K2Bi(BO3)(CO3) (R-3m)
functional: r²SCAN+rVV10
E$_{form}$: -2.0 eV per atom

Co3 Si7 (Im$\bar{3}$m, no. 229)
functional: r2SCAN meta-GGA
E$_{form}$: -0.2 eV per atom

Bi4 Mg1 Ni2 Y3 (R3m, no. 160)
functional: HSE06+D3
E$_{form}$: -0.8 eV per atom

HgF$_2$·H$_2$O (Pcca, no. 54)
functional: r²SCAN+rVV10
E$_{form}$: -1.3 eV per atom

chalcopyrite CuBSe2 (I-42d)
functional: r2SCAN meta-GGA
E$_{form}$: -0.2 eV per atom

C3 Mg2 N7 Sc2 Zr6 (P$\bar{3}$m1, no. 164)
functional: r2SCAN meta-GGA
E$_{form}$: -1.5 eV per atom

O12 Pd3 Sr1 Ti4 (Im$\bar{3}$, no. 204)
functional: HSE06 hybrid DFT
E$_{form}$: -2.3 eV per atom

Ba2BiAlO6 (Fm-3m)
functional: r²SCAN+rVV10
E$_{form}$: -2.5 eV per atom

AuIn17Sb6S36 (Pm)
functional: HSEsol
E$_{form}$: -0.5 eV per atom

B1 Ga1 Hg1 S4 (I$\bar{4}$, no. 82)
functional: HSE06+D3
E$_{form}$: -0.6 eV per atom

SrLa3Al2Ir2O12 (R-3)
functional: r2SCAN meta-GGA
E$_{form}$: -2.8 eV per atom

Be7H4Te5 (P1)
functional: r²SCAN+rVV10
E$_{form}$: -0.3 eV per atom

Co1 Zn3 (I4/mmm, no. 139)
functional: r²SCAN+rVV10
E$_{form}$: 0.0 eV per atom

Ga2 Ni1 Ru1 (P4/mmm, no. 123)
functional: r2SCAN meta-GGA
E$_{form}$: -0.4 eV per atom

Na1 Pt4 Si3 (P4/mmm, no. 123)
functional: r2SCAN meta-GGA
E$_{form}$: -0.7 eV per atom

Mg1 Ni1 Pt2 (P4/mmm, no. 123)
functional: r2SCAN meta-GGA
E$_{form}$: -0.5 eV per atom